First-principles data

slab model of the orthorhombic Pca21 HfO$_{2}$ (110) surface (free-standing, 8 cation layers), polar axis along c, 2 O per surface replaced by 2 F each, per 36 Å² cell; r2SCAN+rVV10 (remark: not checked against measurements); average surface M–O_3c bond length 2.07 Å; average q$_{Bader}$ of surface O bound to 3 cations -1.30 e
the gas-phase dissociation Ga(allyl)Me2⁺ → Ga(allyl)Me⁺ + CH3; ωB97M-V//ωB97X-D3(BJ) (remark: not checked against measurements); E$_{diss}$ at 0 K 1.55 eV
mono-F-terminated Si(100)-(2×1) (one F bonded to each dimer atom), etch step F(g) → F (on its neighbour Si), with the surface's Si-Si parted (the first reaction of F• near the Si-Si back bond of (*Si)2SiF2; once the site has reacted with 1 F2), in-plane supercell area: 1.18 nm2; HSE06-D3(BJ)//r2SCAN+rVV10 with a ωB97M-V cluster correction (remark: not checked against measurements); energy of the product relative to the separated reactants -3.01 eV
pristine monoclinic ZrO$_{2}$($\bar{1}$11), Cl atom (in Cl2HSi; bonded to Si, and to Zr of the surface; one of 2 alike) of reacted SiHCl3 (split into Cl2HSi (on O and Zr) and Cl (on Zr)), adsorption density 0.75 nm⁻²; r2SCAN ΔSCF on r2SCAN+rVV10 geometries (remark: its lab check passed, but had no case like this; other products may be lower); Cl 2p3/2 BE (vs. E$_{vac}$ of the adsorbate-free surface, one-point calibration to experiment) 205.55 eV